First-principles data

1. gas-phase dissociative ionization e⁻ + GeMeCl3 → GeCl3⁺ + CH3 + 2 e⁻: PBE0-D3(BJ)//ωB97X-D3(BJ) (remark: not checked against measurements) E$_{th}$ (thermochemical, 0 K) 11.78 eV